Compound	Symmetry	Method	Mean distance from the Ti site to its 3 nearest neighbours [Å]
TiVC	P21/m, no. 11	DFT-r2SCAN	2.111